DFT results

layered perovskite Sr2RuO4 in I4/mmm, (001) surface, 6.3 Å film by DFT (LDA) => density of states within about 0.2 eV of the Fermi level 0.489 states/eV per atom
NbIr, (101) thin film, about 9 Å thick, with Ta for the outermost Nb by DFT (r2SCAN) => density of states within about 0.2 eV of the Fermi level 0.806 states/eV per atom